Simulation summary

When ZrNbGa6 [P4/mmm] is calculated with r2SCAN meta-GGA, the interband contribution to ε_2 at 0.5 eV is 27, the interband contribution to ε_2 at 0.75 eV is 24, the interband contribution to ε_2 at 1 eV is 19, the interband contribution to ε_2 at 1.25 eV is 19, the interband contribution to ε_2 at 1.5 eV is 23 and the interband contribution to ε_2 at 2 eV is 22.

We ran r2SCAN meta-GGA on Tl3AuO6 [P-1] and found that its interband contribution to ε_2 at 0.5 eV is 1.7, its interband contribution to ε_2 at 0.75 eV is 0.76, its interband contribution to ε_2 at 1 eV is 0.79, its interband contribution to ε_2 at 1.25 eV is 1.0, its interband contribution to ε_2 at 1.5 eV is 1.7 and its interband contribution to ε_2 at 2 eV is 3.2.

We ran r2SCAN meta-GGA on Ag3Au2In [C2/c] and found that its interband contribution to ε_2 at 0.5 eV is 100, its interband contribution to ε_2 at 0.75 eV is 66, its interband contribution to ε_2 at 1 eV is 29, its interband contribution to ε_2 at 1.25 eV is 15, its interband contribution to ε_2 at 1.5 eV is 10 and its interband contribution to ε_2 at 2 eV is 8.6.

We ran r2SCAN meta-GGA on Zr2NiAs [Amm2] and found that its interband contribution to ε_2 at 0.5 eV is 34, its interband contribution to ε_2 at 0.75 eV is 44, its interband contribution to ε_2 at 1 eV is 29, its interband contribution to ε_2 at 1.25 eV is 20, its interband contribution to ε_2 at 1.5 eV is 20 and its interband contribution to ε_2 at 2 eV is 23.